Calculated properties

Mg3CuS4 (P-6m2) / DFT-PBEsol (remark: doubtful) / net magnetic moment: 0.1 μB/atom
Fe5 Y1 (P6/mmm, hexagonal) / DFT-PBE / net magnetic moment: 1.5 μB/atom
Fe1 H1 Se2 (Pnnm, orthorhombic), (100) in-plane biaxial strain of +3% / DFT (LDA) / net magnetic moment: 0.2 μB/atom
thallium manganese trifluoride (Pm$\bar{3}$m, cubic), +2.25% uniaxial strain parallel to [001] / TPSS / net magnetic moment: 0.0 μB/atom
As1 Cu1 Mn1 (Pmm2, orthorhombic), (001) in-plane biaxial strain of +0.5% / DFT-PBE / net magnetic moment: 0.9 μB/atom
F6 Li1 Mn1 V1 (P321, trigonal) / DFT-r2SCAN / net magnetic moment: 0.3 μB/atom
Au2 Co1 Cu3 Gd3 (R$\bar{3}$, rhombohedral) / PBE+U / net magnetic moment: 2.3 μB/atom
Co2SiGe (P4/mmm), +2% uniaxial strain along [110], other dimensions held / vdW-DF2 / net magnetic moment: 0.3 μB/atom